Calculations on the gas-phase ligand exchange Rh(cod)Cp + AlCl3 → Rh(cod)Cl + AlCpCl2 (cod: 1,5-cyclooctadiene) with ωB97X-D3(BJ) yield a TS entropy at 298 K and 1 bar relative to separated reactants (singlet pathway, step 1 of 2) of -193.6 J/(mol K) and a zero-point vibrational energy (ZPVE) of the transition state relative to the separated reactants for singlet step 1 of 2 of 1.9 kJ mol⁻¹.
With rev-vdW-DF2 on r²SCAN+rVV10 geometries, we obtain for one Mo atom on free-standing graphene with a divacancy whose 4 rim atoms are each terminated by one H (remark: not checked against measurements; a lower state that displaces an atom of the sheet isn't counted) a through-sheet diffusion barrier from the deepest site of 3.96 eV.
With detailed balance with unit sticking on optB88-vdW//rev-vdW-DF2, we obtain for Al(CH3)2F/Rh(211) (remark: the same calculation in rev-vdW-DF2 missed its lab check on binding energies; some starts fell apart, so it may be short-lived) a log₁₀ of the desorption rate coefficient in s⁻¹ at 200 °C of -6.3, a log₁₀ of the desorption rate coefficient in s⁻¹ at 300 °C of -2.2 and a log₁₀ of the desorption rate coefficient in s⁻¹ at 400 °C of 0.6.
With ωB97M-V//ωB97X-D3(BJ), we obtain for gaseous P(NH2) (name: amidophosphorus) (remark: a ground state's spin is unsure) a P 3p AO contribution to the ionized MO (vertical ionization) of 74 %, a N 2p AO contribution to the ionized MO (vertical ionization) of 24 % and an RMS radius of the orbital vacated by vertical ionization of 1.6 angstrom.
Calculations on wurtzite AlN with Hf on 6.25% of the cation sites and compensating vacancies on 2.08% of the cation sites ((0001) film at +2% biaxial strain, one quasi-random Al44Hf3N48 cell, single domain) with r²SCAN+rVV10 (remark: not checked against measurements) yield a stress-form piezoelectric constant (e33) of 2.23 C/m², a stress-form piezoelectric constant (e31) of -0.48 C/m², a stress-form piezoelectric constant (e15) of -0.18 C/m² and a thin-film piezoelectric stress constant e31,f (clamped) of -1.38 C/m².
Calculations on hafnium lead carbide (P6_3/mmc, No. 194) with PBEsol + Boltzmann transport (remark: the same calculation in r2SCAN missed its lab check) yield an electron-phonon resistivity at 295 K along [100] of 11.7 μΩ cm, a phonon-limited electrical resistivity along c at 295 K of 43.0 μΩ cm and a phonon-limited electrical resistivity at 295 K, averaged over directions of 15.4 μΩ cm.
With transition-state theory on rev-vdW-DF2//r²SCAN+rVV10, we obtain for the reaction aniline → C6H6N* + H* (by C-H scission) on clean copper (110) surface (1.08 nm² cell, gas at 10 Pa) (remark: this method missed its lab check on sticking probabilities; with estimated vibrations) a log10 of the first-order rate constant for reaction of the adsorbed species, in s⁻¹, at 250 °C of 1.8.
Calculations on C on O's site next to C on O's site in α-quartz SiO2 (P3221) (charge +1, spin 1/2, about C1 symmetry) with HSE06 (remark: this charge is never the stable one) yield a total spin population on the C atoms of 0.56 electrons, a total spin population on the O atoms of 0.15 electrons and a total spin population on the Si atoms of 0.29 electrons.
Calculations on a surface Mo atom (bonded to 10 Mo, and to C and Al of the adsorbate; 0.2 Å above the adsorbate-free surface's top heavy atom) beside the adsorbed product of the step AlMe3 → AlMe2* + Me* on bare Mo(110) (coverage 0.89 per nm²) with r²SCAN ΔSCF on r²SCAN+rVV10 geometries (remark: its lab check passed, but had no case like this; the product may have lower forms) yield a Mo 3d5/2 binding energy (referenced to the Fermi level, calibrated to one measured line) of 227.95 eV, a XPS chemical shift of Mo 3d5/2 from the substrate component of 0.05 eV, a Mo 3d5/2 BE shift from the substrate line (initial-state part only) of 0.19 eV and a final-state term of ΔE_B(Mo 3d5/2) relative to the substrate peak of -0.14 eV.
Calculations on the gas-phase reaction Se(NHMe)2 → SeH(NHMe) + HN=CH2 with r²SCAN-D4//PBE0-D3(BJ) (remark: not checked against measurements) yield a ΔH_298K for the reaction of 76.2 kJ mol⁻¹.
With rev-vdW-DF2, we obtain for atomic Cl adlayer on Hf/N-terminated HfN(100) (1.03 nm² cell) (remark: not checked against measurements; the program warned about an electronic state) an adsorbate formation energy averaged over the layer, 1.0 nm⁻², with the chemical potential set by Cl2(g) of -3.34 eV, an adsorbate formation energy averaged over the layer, 1.9 nm⁻², with the chemical potential set by Cl2(g) of -3.30 eV, an adsorbate formation energy averaged over the layer, 3.9 nm⁻², with the chemical potential set by Cl2(g) of -3.22 eV, an adsorbate formation energy averaged over the layer, 4.9 nm⁻², with the chemical potential set by Cl2(g) of -3.19 eV, an adsorbate formation energy averaged over the layer, 6.8 nm⁻², with the chemical potential set by Cl2(g) of -3.02 eV and an adsorbate formation energy averaged over the layer, 7.8 nm⁻², with the chemical potential set by Cl2(g) of -2.99 eV.
With r²SCAN, we obtain for Na_i in HZO (P2_1, No. 4) (an ordered alloy) (remark: a lower state may be missing) a no. of unpaired electrons for defect charge +1 of 0.0 and a no. of unpaired electrons for defect charge 0 of 1.
Calculations on the gas-phase dissociative ionization e⁻ + Mg(SMe)2 → Mg(SMe)⁺ + SMe + 2 e⁻ with B2GP-PLYP-D3(BJ)//ωB97X-D3(BJ) (remark: not checked against measurements) yield a thermochemical reaction threshold ΔE(0 K) of 10.17 eV.
Calculations on the gas-phase dissociative ionization e⁻ + Ti(NH2)(NMe2)2 → Ti(NMe2)2 + NH2⁺ + 2 e⁻ with r²SCAN-D4//ωB97X-D3(BJ) (remark: not checked against measurements) yield a thermochemical reaction threshold ΔE(0 K) of 15.05 eV.
With ωB97M-V/SMD//B3LYP-D4, we obtain for the aqueous cleavage of the Si-O bond of Si(OH)3-OH by HF with acetic acid (3 further explicit waters, etchant at 1 mol/L, its parts already together, associative path) (remark: this method missed its lab check) a largest free energy barrier at 25 °C measured from the reactants or any preceding minimum of 48.8 kJ mol⁻¹ and a common logarithm of the transition-state theory (TST) rate per bond per second with 1 molar pre-associated etchant at 25 °C of 4.2.
Calculations on the elementary step *CNH → *CN + *H on the Si/Ti-terminated (131) facet of TiSi2 (C54 structure, a < b < c) with harmonic transition-state theory on rev-vdW-DF2 (remark: this method missed its lab check on barriers) yield a log₁₀ of the forward rate constant k_f (s⁻¹) at 200 °C of 3.7, a log₁₀ of the forward rate constant k_f (s⁻¹) at 300 °C of 5.4, a log₁₀ of the forward rate constant k_f (s⁻¹) at 400 °C of 6.6 and a log10 of the site-normalized backward rate constant in s⁻¹ at unit coverages, 300 °C of 4.3.